Computed values

At the AM05 level, the (11-20) surface of BaTa2O6 (P-31m) (10.7 Å film) shows an EA of 2.79 eV.

According to PBEsol, the (101̄1) face of MgCu₂Se₂ (R3̄m) (10.0 Å thick film) has an EA of 4.35 eV.

At the HSE06 level, the (100) face of ScGeTaO₆ (P4₂nm) (7.0 Å thick film) shows an EA of 4.25 eV.

At the r2SCAN+rVV10 level, the (110) face of RhSnTe (P2₁/c) (8.8 Å thick film) shows an EA of 4.82 eV.

According to r2SCAN, the (001) face of FeTeO₃F (P2₁/c) (6.2 Å thick film) (remark: not the ground state) has an EA of 4.45 eV.

According to HSE06, the (100) face of HfSi₂C₃ (Imm2) (4.8 Å thick film) has an EA of 4.05 eV.

According to LDA, the (311) face of fluorite calcium fluoride (6.5 Å thick film) has an EA of 2.31 eV.

At the TM level, the (112̄0) face of ordered Mg₀.₄Cd₀.₆S₀.₂Te₀.₈ (R3m) (4.5 Å thick film) shows an EA of 3.15 eV.

At the HSEsol level, the (010) surface of La2ScTiO6 (P21/c) (5.7 Å film) (remark: doubtful: this k-mesh is coarse for a metal) shows an EA of 1.75 eV.

At the PBEsol level, the (100) surface of In2AlN3 (I-4m2) (10.1 Å film) shows an EA of 4.70 eV.

According to LDA, the (010) face of AgInSTe (Cc) (8.6 Å thick film) has an EA of 4.51 eV.

At the PBEsol level, the (100) surface of InAl2Sb3 (C2) (13.3 Å film) shows an EA of 4.09 eV.

At the r2SCAN level, the (001) face of BaAg₂HfSe₄ (I222) (4.2 Å thick film) shows an EA of 3.18 eV.

At the r2SCAN level, a sheet of WSTe (Imm2) (2 layers) shows an EA of 3.78 eV.

At the LDA level, the (100) surface of Ag2ZnSiO4 (I-4) (9.9 Å film) shows an EA of 5.59 eV.

According to r2SCAN+rVV10, the (001) face of InGaTe₃ (P2₁/c) (22.1 Å thick film) has an EA of 4.36 eV.

According to r2SCAN, the (100) face of rutile germanium dioxide (11.1 Å thick film) has an EA of 6.01 eV.

At the PBEsol level, the (101̄0) face of CdCo₂F₆ (P3̄1m) (4.5 Å thick film) shows an EA of 4.78 eV.

According to PBEsol+D3, a sheet of CaMgSbI (R-3m) (1 layer) has an EA of 3.48 eV.

At the LDA level, the (010) face of ordered Cd₀.₇₅Hg₀.₂₅S₀.₇₅Se₀.₂₅ (Cm) (10.4 Å thick film) shows an EA of 4.49 eV.

At the HISS level, an arsenic-on-sulfur substitution (site 2 of 2) in a sheet of ZrS₂I₂ (1 of 12 replaced) shows an EA of 4.88 eV.

At the HSE06 level, a nanosheet of Bi₂SSe₂ (remark: doubtful) shows an EA of 5.26 eV.

According to LDA, a (110) slab of InMnI₃ (approximately 8 Å thick, indexed in the ordered unit cell, with Br on the outermost I sites) has an EA of 4.35 eV.

According to HSE12s, the (001) surface of LiScF4 (I41/a) (12.5 Å film) has an EA of 2.20 eV.